Computed values

tetragonal Na2ZnSiSe4(100) surface [I-4], 6.7 Å thick film
functional: PBEsol
valence band maximum below the vacuum level: 5.62 eV

tetragonal BaIn2Te4 (barium indium telluride) [I422], (100) face, 16.9 Å thick film
functional: HISS
valence band maximum below the vacuum level: 6.16 eV

SrNiF4 (strontium nickel fluoride), slab cut parallel to the (010) plane, ~7 Å thick, indexed on the ordered crystal's axes
functional: HSE12s
remark: not the ground state
valence band maximum below the vacuum level: 8.89 eV

CaPb2Te3, (010) film, about 10 Å thick, with Zn for the outermost Ca
functional: PBEsol
valence band maximum below the vacuum level: 4.63 eV

tetragonal Al2TeSe4(100) surface [I4/m], 11.2 Å thick film
functional: LDA
valence band maximum below the vacuum level: 5.78 eV

monoclinic RhNbO4 (rhodium niobium oxide) [P2/c], (001) face, 12.8 Å thick film
functional: r²SCAN+D3(BJ)
valence band maximum below the vacuum level: 6.09 eV

Cs2Hg3Ge2S8 [P-1], (110) surface, 8.0 Å film
functional: PBEsol
valence band maximum below the vacuum level: 5.68 eV

monoclinic Hf3TiS5Se3 [Cm], nanosheet, 2 layers thick
functional: HSE06+D3(BJ)
remark: doubtful
valence band maximum below the vacuum level: 6.44 eV